Crystal & Case & Functional & Remark & E$_{c}$,int from the path's maximum slope, forward direction [MV/cm] & Homogeneous-switching coercive field from the path's steepest slope, backward [MV/cm] \\
\hline
polar orthorhombic (Pca21) HfO2 with Nb on 12.5% of the cation sites and N on 6.25% of the anion sites & stress-free, one quasi-random Hf28Nb4O60N4 cell, uniform polarization reversal with oxygen crossing the cation planes, through Pbcm & r2SCAN+rVV10 & this method missed its lab check; real films switch at far lower fields & 17.0 & 16.3 \\
strontium-doped ZrO$_{2}$ in the polar Pca2_1 phase, Sr on 3.12% of cation sites with compensating V_O on 1.56% of O sites & -1% biaxially strained (001) film, disorder represented by a single Zr$_{31}$SrO$_{63}$ SQS, concerted polarization flip via Pbcm as the oxygens pass between cations from one side of their plane to the other & r2SCAN+rVV10 & this method missed its lab check; real films switch at far lower fields & 15.1 & 15.1 \\
polar orthorhombic (Pca21) ZrO2 with Si on 6.25% of the cation sites and uncompensated vacancies on 1.56% of the O sites & stress-free, one quasi-random Zr30Si2O63 cell, uniform polarization reversal with oxygen crossing the cation planes, through Pbcm & r2SCAN+rVV10 & this method missed its lab check; real films switch at far lower fields & 30.3 & 17.2 \\
chromium-doped ZrO$_{2}$ in the polar Pca2_1 phase, Cr on 6.25% of cation sites with compensating V_O on 1.56% of O sites & no applied stress, Zr$_{30}$Cr$_{2}$O$_{63}$ quasirandom supercell (one configuration), homogeneous reversal via polar-spacer layer interchange & DFT (PBEsol) & the same calculation in r2SCAN+rVV10 missed its lab check; real films switch at far lower fields & 8.7 & 6.1 \\
polar orthorhombic (Pca21) ZrO2 with Lu on 12.5% of the cation sites and Ta on 12.5% of the cation sites & stress-free, one quasi-random Zr24Lu4Ta4O64 cell, uniform polarization reversal through the tetragonal structure & r2SCAN meta-GGA & the same calculation in r2SCAN+rVV10 missed its lab check; real films switch at far lower fields & 9.2 & 9.8 \\
calcium-doped Hf$_{0.5}$Zr$_{0.5}$O$_{2}$ in the polar Pca2_1 phase, Ca on 3.12% of cation sites with compensating V_O on 1.56% of O sites & (111) layer under equibiaxial strain of -3%, one Zr$_{16}$Hf$_{15}$CaO$_{63}$ special quasi-random cell, domain-wall-free polarization reversal through the tetragonal phase & DFT-LDA & the same calculation in r2SCAN+rVV10 missed its lab check; real films switch at far lower fields & 9.3 & 6.4 \\
wz-AlN with a cation-site Sc concentration of 37.5% & cell relaxed to zero stress, single Al$_{30}$Sc$_{18}$N$_{48}$ SQS, all units switched together via the layered hexagonal phase & DFT (PBEsol) & the same calculation in r2SCAN+rVV10 missed its lab check; probably an upper bound; real films switch at far lower fields & 6.6 & 6.7 \\
Mg/Hf co-substituted wurtzite GaN with cation-site fractions of 8.33% Mg and 8.33% Hf & cell relaxed to zero stress, single Ga$_{40}$Mg$_{4}$Hf$_{4}$N$_{48}$ SQS, all units switched together via the layered hexagonal phase & DFT (PBEsol) & the same calculation in r2SCAN+rVV10 missed its lab check; real films switch at far lower fields & 29.8 & 28.1 \\